- Sr2ZnHfS5 (Cmc21): r2SCAN energy separation between the two highest valence bands 0.00 eV
- Ra3CdSi2O8 (P-3m1): r2SCAN energy separation between the two highest valence bands 0.00 eV
- Rb2SnSbH (P21/m): r2SCAN+rVV10 energy separation between the two highest valence bands 0.90 eV
- LiIn2AsSe2 (I-4m2): r2SCAN+rVV10 energy separation between the two highest valence bands 0.00 eV
- Li2Sc2TiS6 (C2/m): r2SCAN energy separation between the two highest valence bands 0.01 eV
- cubic yttrium hydride oxide (F-43m): r2SCAN energy separation between the two highest valence bands 2.21 eV
- rubidium metaphosphate (RbPO3) (P21/c): r2SCAN energy separation between the two highest valence bands 0.00 eV
- CuGaI2Br2 (C2): r2SCAN+rVV10 energy separation between the two highest valence bands 0.00 eV
- magnesium niobate (MgNb2O6) (Pbcn): r2SCAN energy separation between the two highest valence bands 0.00 eV
- sodium pentasulfide (Na2S5) (Pnma): r2SCAN energy separation between the two highest valence bands 0.04 eV
- CsK2Cu3As2 (R-3m): r2SCAN+rVV10 energy separation between the two highest valence bands 0.00 eV
- Tl3Ca2HgF9 (P-3m1): r2SCAN energy separation between the two highest valence bands 0.00 eV
- KAgCu2Cl4 (I222): r2SCAN+rVV10 energy separation between the two highest valence bands 0.85 eV
- Tl4Nb2O7 (P-3m1): r2SCAN+rVV10 energy separation between the two highest valence bands 1.02 eV
- Cs2NaRhCl6 (Fm-3m): r2SCAN+rVV10 energy separation between the two highest valence bands 0.00 eV
- KSc(SO4)2 (C2/m): r2SCAN energy separation between the two highest valence bands 0.06 eV
- double perovskite Ca2InSbO6: r2SCAN energy separation between the two highest valence bands 0.00 eV
- CaBiAlO4 (Cmcm): r2SCAN energy separation between the two highest valence bands 0.00 eV
- bismuth oxyfluoride (BiOF) (P21/c): r2SCAN energy separation between the two highest valence bands 0.00 eV
- RbTlInCl3 (C2/m): r2SCAN+rVV10 energy separation between the two highest valence bands 1.53 eV
- KHgAuS2 (P2/c): r2SCAN+rVV10 energy separation between the two highest valence bands 0.64 eV
- C9H10O4 (P-1): r2SCAN+rVV10 energy separation between the two highest valence bands 0.02 eV
- C3H6N2O (I41/a): r2SCAN+rVV10 energy separation between the two highest valence bands 0.04 eV
- Ba2B6O9(OH)4 (P21): r2SCAN energy separation between the two highest valence bands 0.00 eV